Simulation summary

When an O atom (in a molecule with no bond to the surface; bonded to C; accepting an H bond from O) of intact adsorbed EtCOOH on SiO2 (amorphous, 4.1 surface OH per nm²) (coverage = 0.69/nm2) is calculated with HSE06 ΔSCF on r2SCAN+rVV10 geometries (remark: not checked against measurements; one small patch, and a learned potential made the glass; the surface is metastable, as it has a lower form), the core-level O 1s binding-energy shift (relative to O bonded to C in gaseous EtCOOH) is -0.38 eV.

When an O atom (neighbours Zn at 1.93 Å (which has 4 O), Zn at 1.97 Å (3 O), In at 2.01 Å (4 O); 2.52 Å from the defect) at an O vacancy holding one H (charge -1; as H on metal; the missing O was bonded to 2 In, 1 Ga and 1 Zn; nearest metals Zn at 1.8 Å, In at 1.8 Å, Ga at 1.9 Å, In at 2.7 Å and Ga at 3.3 Å) in a-InGaZnO4 model prepared by cooling at 270 K/ps is calculated with HSE06 ΔSCF on r2SCAN geometries (remark: not checked against measurements; a learned potential made the glass; it may ionize in a larger cell; metals trap two of the electrons, and in HSE06 such forms are almost never as stable as charge +1; includes a lasting rearrangement of the glass; without the cell's charged background, about 0.2 eV higher per unit of positive charge), the O 1s XPS binding energy shift vs. the mean over O atoms in the defect-free film is -0.49 eV.